First-principles data

rubidium hexatitanate (C2/m), neutral vacancy on the oxygen sublattice (V<sub>O</sub>) (site 3 of 7), 42-atom cell by SOGGA => total spin moment per cell 2 μ_B, maximum spin magnetic moment on a single atom 0.314 μ_B
CdZn2O3 (Cc), N substituting for O (site 1 of 3), 1 in 18 by r²SCAN => total spin moment per cell 1 μ_B, maximum spin magnetic moment on a single atom 0.532 μ_B
AgZn<sub>2</sub>AlO<sub>4</sub> (I-42m), lead substitutional on aluminum (Pb<sub>Al</sub>), 1 in 4 by mTASK => total spin moment per cell 0.916 μ_B, maximum spin magnetic moment on a single atom 0.145 μ_B
aluminum(III) oxide (Pm), nitrogen substitutional on oxygen (N<sub>O</sub>) (site 8 of 9), 1 in 18 by r²SCAN => total spin moment per cell 1 μ_B, maximum spin magnetic moment on a single atom 0.639 μ_B
tribarium silicate (I4/mcm), bromine substitutional on oxygen (Br<sub>O</sub>) (next to 6 Ba), 1 in 20 by r²SCAN (remark: doubtful: the moment doesn't fit the electron count, so bands are partly filled on this k-mesh) => total spin moment per cell 0.795 μ_B, maximum spin magnetic moment on a single atom 0.031 μ_B
tungstia (P-42<sub>1</sub>m), zinc substitutional on tungsten (Zn<sub>W</sub>), 1 in 8 by optB88-vdW => total spin moment per cell 0.000 μ_B, maximum spin magnetic moment on a single atom 0.000 μ_B
Ni2InTaO6 (R3), S substituting for O (site 1 of 2), 1 in 24 by r²SCAN => total spin moment per cell 0.000 μ_B, maximum spin magnetic moment on a single atom 1.644 μ_B
Ti5O9 (P-1), C substituting for O (site 8 of 9), 1 in 18 by HSE12s => total spin moment per cell 2 μ_B, maximum spin magnetic moment on a single atom 0.648 μ_B
KNaGdTaO5 (P4/nmm), F substituting for O (4-fold site), 1 in 20 by GGA-PBEsol (remark: doubtful) => total spin moment per cell 27.16 μ_B, maximum spin magnetic moment on a single atom 6.756 μ_B
Fr<sub>2</sub>LuAgBr<sub>6</sub> (I4/mmm), sulfur substitutional on bromine (S<sub>Br</sub>), 1 in 18 by SCAN+rVV10 => total spin moment per cell 1 μ_B, maximum spin magnetic moment on a single atom 0.463 μ_B
In<sub>2</sub>Ga<sub>2</sub>Al<sub>3</sub>P<sub>7</sub> (R3m), neutral vacancy on the indium sublattice (V<sub>In</sub>) (site 1 of 2), 42-atom cell by LAK (remark: doubtful: the moment doesn't fit the electron count, so bands are partly filled on this k-mesh) => total spin moment per cell 1.214 μ_B, maximum spin magnetic moment on a single atom 0.383 μ_B
Al<sub>7</sub>P<sub>6</sub>As (Imm2), neutral aluminum antisite on the phosphorus site (Al<sub>P</sub>) (site 2 of 3), 28-atom cell by GGA-PBEsol (remark: doubtful: the moment doesn't fit the electron count, so bands are partly filled on this k-mesh) => total spin moment per cell 1.309 μ_B, maximum spin magnetic moment on a single atom 0.221 μ_B